We ran DFT-HSE06 on NaNbO2 (P-6m2) and found that its calculated Eg is 2.1 eV.

We ran r2SCAN+rVV10 on RbKTe (P4/nmm) and found that its formation energy is -1.2 eV/atom.

When Ag2PbSeI2 (R3m) is calculated with DFT-r2SCAN, the density ρ is 6.30 g/cm^3 and the cohesive energy is 2.67 eV/atom.

We ran DFT-HSE06 on Rb2PdBr4 (P4/mmm) and found that its calculated min. direct gap is 2.67 eV.